DFT results

Q: What does PBEsol give for Mn$_7$Pd$_3$ (space group #12) (remark: doubtful)?
A: The average of the 12 shortest interatomic distances from the Mn site is 2.624 Å.